Simulation summary

r2SCAN+rVV10 gives a surface Ru atom (bonded to 9 Ru, and to O of the adsorbate; 1.2 Å below the adsorbate-free surface's top heavy atom; one of 3 alike) beside reacted MeSO3H (split into CH3O3S (on Ru) and H (on O)) on Ru(0001)-(2×2) with 0.25 ML of O in hcp sites (coverage 0.99 per nm²) (remark: other products may be lower) a shortest Ru–Ru bond length of 2.55 Å, a longest Ru-Ru bond distance of 2.78 Å and an interatomic distance of the Ru-O bond (substrate to adsorbate) of 2.26 Å.